rev-vdW-DF2 run on monoclinic MoWO₄Cl₄ in No. 6 (remark: doubtful) finished: mean distance from W to its 2 nearest neighbours = 1.783 Å